1. Rb<sub>3</sub>NaCd<sub>2</sub>F<sub>9</sub> in P-3m1: HSE06 theoretical energy gap 0.00 eV
2. Na<sub>3</sub>FeO<sub>3</sub> in P2<sub>1</sub>/c: r2SCAN magnetic transition temperature from mean-field theory (MFT) 741 K, Curie–Weiss temperature -738 K, spin-wave bandwidth 81 meV, speed of the fastest magnons 37 km s⁻¹
3. Sc2Ni4Zn5 in Fmmm: r2SCAN bulk resistivity times mean free path along the axis where the product is largest 21.1 ×10⁻¹⁶ Ω m²
4. ZnAlF<sub>5</sub> in Immm: r2SCAN density ρ 3.87 g/cc
5. CaAuScTe<sub>3</sub> in Cmcm: r2SCAN+rVV10 electron effective mass m<sub>n</sub>* (density of states) 1.5 m_0, CB effective density of states at 300 K 4.6e+19 cm⁻³, energy distance from the lowest conduction band to the next 0.00 eV, valence-band hole effective mass 0.37 m_0, DOS effective mass m*<sub>DOS</sub> (holes) 0.66 m_0, valence band effective density of states N<sub>v</sub> at 300 K 1.3e+19 cm⁻³
6. Ag<sub>2</sub>CdSiSe<sub>4</sub> in I-42m: HSE06 theoretical energy gap 1.40 eV
7. LiPdPt<sub>6</sub> in Fm-3m: r2SCAN electronic DOS at the Fermi energy 1.05 per eV per atom
8. CaMg<sub>3</sub>Ga in P2<sub>1</sub>/m: r2SCAN elastic constant C<sub>46</sub> -1.6 GPa